Computed values

| compound | space group | case | theory | remark | result |
|---|---|---|---|---|---|
| K3PdH5 | P4/mbm | strontium substituting for potassium (10-fold site), site fraction 1/12 | r2SCAN+D3(BJ)-ATM | doubtful: the moment doesn't fit the electron count, so bands are partly filled on this k-mesh | total magnetic moment per cell 0.524 μB; largest local spin magnetic moment μ_spin 0.024 μB |
| CaFeIrP2 | I-4m2 | (1 0 0) surface, slab thickness = 7.8 Å | r2SCAN meta-GGA | - | computed energy band gap 0.00 eV |
| ZrIrAs | Imm2 | (100) surface, 4.1 Å film | r2SCAN meta-GGA | - | mean density of states in a window of roughly ±0.2 eV centred on EF 0.808 states/eV per atom |
| ordered Hf0.25Zr0.5Ti0.25S2 | - | two-dimensional crystal | vdW-DF2 | - | ionisation energy 6.66 eV |
| ZrCoZn4 | Pmma | neutral zinc monovacancy (next to 2 Co), 24-atom cell, chemical potentials of the pure elements | PET-OMat-S (machine-learned potential) | - | defect formation energy 1.00 eV |
| Sc2RuCo | P4/mmm | - | optB86b-vdW | doubtful | average vF 4.037 10⁵ m/s |
| Au2AgZn | - | thin film exposing the (110) face, thickness ≈ 10 Å, Cu substituted for the outermost Ag | GGA-PBEsol | doubtful | E_vac − EF 4.71 eV |
| BaRh2In | P6_3/mmc | (10-10) surface, slab thickness = 4.0 Å | optB88-vdW | - | computed energy band gap 0.00 eV |
| ordered Sn0.2Ge0.4Si0.4 | P-1 | - | WC | - | computed energy gap between occupied and unoccupied states 0.180 eV |
| ordered Hf1.5Ti0.5BiP | P3m1 | (11-20) surface, slab thickness = 9.4 Å | DFT-LDA | doubtful: it includes the strain energy of another functional's geometry | surface energy per unit area 1.83 J m-2 |
| inverse Heusler Mn2CoSi | - | - | PBEsol+DMFT | - | largest local d moment surviving at long times in the paramagnet 2.626 μB; maximum equal-time d-shell moment 2.989 μB |
| Ca2ZnSn | P4/mmm | - | rev-vdW-DF2 | - | mean density of states in a window of roughly ±0.4 eV centred on EF 0.442 states/eV per atom |
| AgCu5 | Amm2 | (010) surface, 3.9 Å film | EAM (force field) | - | surface energy per unit area 1.35 J m-2 |
| AgCu2Al5 | Cm | - | r2SCAN meta-GGA | - | lattice parameter a 8.957 Å; lattice constant b 2.830 Å; c-axis length 9.467 Å |
| CrWN2 | Cm | copper substituting for chromium, site fraction 1/8 | GGA-PBEsol | - | lattice parameter a 4.925 Å; lattice constant b 2.877 Å; c-axis length 5.520 Å; mean distance between the dopant and its 6 nearest neighbours 2.163 Å; change in average atomic volume 0.562 % |
| SrLa2 | P-3m1 | (10-10) surface, slab thickness = 16.4 Å | HSE12s | doubtful: it includes the strain energy of another functional's geometry | surface energy per unit area 0.62 J m-2 |